Calculated properties

* nucleophilic cleavage by F⁻ of the Si–N bond in the SiF3-NHSiH3 cluster model of Si3N4 in aqueous media, associative attack at 1 molar etchant, with 4 more water molecules included explicitly: LC-ωPBE-D3(BJ)/SMD//B3LYP-D4 (remark: this method missed its lab check) relative Gibbs energy of intermediate 3 (adduct, 25 °C, separated reactants = 0) -53.9 kJ mol⁻¹, ΔG(TS4) vs. separated reactants (Si–N cleavage, 25 °C) -29.0 kJ mol⁻¹, G_rel of the product complex (25 °C, reference: infinitely separated reactants) -45.0 kJ mol⁻¹